Calculated properties

Task: estimate the r²SCAN result for PmAlO3 (Pnma) (remark: 4f moments left out).
Answer: net magnetic moment 0.00 μB/atom